Computed values

HSE predicts that the (110) surface of BaCa2(CO3)2F2 in Cmcm (ending in O over C, from the bulk band edges) has an ionization potential of 6.96 eV.

r²SCAN gives ZnBe<sub>3</sub>Se<sub>4</sub> (110) in P-43m (ZnBeSe<sub>2</sub> termination above Se, from the bulk band edges) an ionization potential of 6.01 eV.

HSE predicts that the (10-12) surface of BaGa(BO3)F2 in P63/m (ending in F (out of OF) over O (out of OF) and F, from the bulk band edges) has an ionization potential of 8.96 eV.

HSE predicts that Zn<sub>3</sub>MnSe<sub>4</sub> (001) in I-42m (half a layer of Zn termination above 2 Se, from the bulk band edges) has an ionization potential of 6.00 eV.

HSE predicts that Y<sub>2</sub>MgMnO<sub>6</sub> (31-1) in C2/m (2 O termination above O, from the bulk band edges) has an ionization potential of 7.47 eV.

r²SCAN gives Sr<sub>2</sub>NBr (10-14) in R-3m (Sr termination above NBr, from the bulk band edges) an ionization potential of 3.24 eV.

r²SCAN gives BaY<sub>4</sub>Si<sub>5</sub>O<sub>17</sub> (100) in P2<sub>1</sub>/m (2 O termination above Y<sub>2</sub>O<sub>7</sub>, from the bulk band edges) an ionization potential of 6.85 eV.

r2SCAN+U gives Ba<sub>4</sub>MnSn<sub>3</sub>O<sub>12</sub> (211) in Im-3m (half a layer of O termination above Ba<sub>2</sub>Sn<sub>2</sub>O<sub>2</sub>, from the bulk band edges) an ionization potential of 6.28 eV.

r2SCAN+rVV10 predicts that Ag<sub>2</sub>Ga<sub>2</sub>Te<sub>3</sub>Se (001) in C2 (Te termination above Ga, from the bulk band edges) has an ionization potential of 5.30 eV.

r²SCAN predicts that BaSn<sub>3</sub>O<sub>4</sub> (21-30) in P-62c (Sn (out of Sn<sub>2</sub>O<sub>2</sub>) termination above Sn and BaO, from the bulk band edges) has an ionization potential of 4.38 eV.

r²SCAN predicts that TiNbSbO<sub>6</sub> (010) in P-1 (O termination above O and O, from the bulk band edges) has an ionization potential of 7.34 eV.

HSE predicts that Sr<sub>3</sub>AsN (121) in Pnma (Sr (out of 4 Sr) termination above 3 Sr (out of 4 Sr) and Sr, from the bulk band edges) has an ionization potential of 1.78 eV.